- tetragonal Cr3Pt4 in I4/mmm, in the unit cell of Cr3Rh4: DFT-r2SCAN density of electronic states g(E) within roughly 0.2 eV on either side of the Fermi level 1.063 states/eV per atom